Computed values

According to r2SCAN+rVV10, zb-Al0.67Sc0.33N:Ca,Ti with Ca on 8.33% and Ti on 8.33% of cation sites (σ = 0, single SQS configuration, Al24Sc16Ti4Ca4N48) has an ECN of Al of 4.0, a mean bond distance of Al to its bonded neighbours of 1.919 Å, an ECN of Sc of 3.9, a mean bond distance of Sc to its bonded neighbours of 2.077 Å, an ECN of Ca of 4.0 and a mean bond distance of Ca to its bonded neighbours of 2.286 Å.
At the r2SCAN+rVV10 level, polar orthorhombic Hf0.5Zr0.5O2 (space group Pca2_1) with 6.25% of the cations replaced by Al and 3.12% of the anions replaced by H (σ = 0, single SQS configuration, Hf15Zr15Al2O62H2) shows an ECN of Al of 5.3, a mean bond distance of Al to its bonded neighbours of 1.919 Å, an ECN of Hf of 6.6, a mean bond distance of Hf to its bonded neighbours of 2.120 Å, an ECN of Zr of 6.6 and a mean bond distance of Zr to its bonded neighbours of 2.136 Å.
According to r2SCAN+rVV10, Si/C co-substituted zinc-blende Al0.67Sc0.33N with cation-site Si and anion-site C fractions of 8.33% and 8.33% respectively (σ = 0, single SQS configuration, Al28Sc16Si4C4N44) has an ECN of Al of 4.0, a mean bond distance of Al to its bonded neighbours of 1.917 Å, an ECN of Sc of 4.0, a mean bond distance of Sc to its bonded neighbours of 2.078 Å, an ECN of Si of 4.0 and a mean bond distance of Si to its bonded neighbours of 1.827 Å.
At the r2SCAN+rVV10 level, layered hexagonal (held flat) AlN with Zn on 8.33% of the cation sites and Zr on 8.33% of the cation sites (clamped to the wurtzite phase's (0001) plane at -1% biaxial strain, one quasi-random Al40Zn4Zr4N48 cell) shows an ECN of Al of 3.3, a mean bond distance of Al to its bonded neighbours of 1.809 Å, an ECN of Zn of 3.3, a mean bond distance of Zn to its bonded neighbours of 1.911 Å, an ECN of Zr of 4.0 and a mean bond distance of Zr to its bonded neighbours of 2.003 Å.
According to r2SCAN+rVV10, AlN, layered hexagonal, buckling suppressed by constraint, cation-site dopants Be (16.7%) and Zr (16.7%) (σ = 0, single SQS configuration, Al32Be8Zr8N48) has an ECN of Al of 4.2, a mean bond distance of Al to its bonded neighbours of 1.935 Å, an ECN of Be of 3.1, a mean bond distance of Be to its bonded neighbours of 1.800 Å, an ECN of Zr of 4.6 and a mean bond distance of Zr to its bonded neighbours of 2.087 Å.
According to r2SCAN+rVV10, AlN, layered hexagonal, buckling suppressed by constraint, cation-site dopants Be (12.5%) and Hf (12.5%) (σ = 0, single SQS configuration, Al36Be6Hf6N48) has an ECN of Al of 4.4, a mean bond distance of Al to its bonded neighbours of 1.937 Å, an ECN of Hf of 4.7, a mean bond distance of Hf to its bonded neighbours of 2.062 Å, an ECN of Be of 3.5 and a mean bond distance of Be to its bonded neighbours of 1.849 Å.
According to r2SCAN+rVV10, AlN in the layered hexagonal phase constrained flat, with anion-site O at 6.25% and compensating cation vacancies at 2.08% of cation sites (clamped to the wurtzite phase's (0001) plane at -2% biaxial strain, Al47N45O3 cell) has an ECN of Al of 3.3, a mean bond distance of Al to its bonded neighbours of 1.772 Å, an ECN of N of 3.3, a mean bond distance of N to its bonded neighbours of 1.775 Å, an ECN of O of 2.1 and a mean bond distance of O to its bonded neighbours of 1.724 Å.
According to r2SCAN+rVV10, AlN, layered hexagonal, buckling suppressed by constraint, cation-site dopants Sr (12.5%) and Si (12.5%) (σ = 0, single SQS configuration, Al36Sr6Si6N48) has an ECN of Al of 4.1, a mean bond distance of Al to its bonded neighbours of 1.937 Å, an ECN of Si of 4.3, a mean bond distance of Si to its bonded neighbours of 1.847 Å, an ECN of Sr of 4.8 and a mean bond distance of Sr to its bonded neighbours of 2.342 Å.
According to r2SCAN+rVV10, layer-ordered Y-substituted AlN (layered hexagonal, no buckling allowed, 25 cation% Y in total, all in alternate basal planes) (supercell of Al36Y12N48, σ_ij = 0 for all components) has an ECN of Al of 4.2, a mean bond distance of Al to its bonded neighbours of 1.960 Å, an ECN of Y of 4.8, a mean bond distance of Y to its bonded neighbours of 2.240 Å, an ECN of N of 3.9 and a mean bond distance of N to its bonded neighbours of 1.998 Å.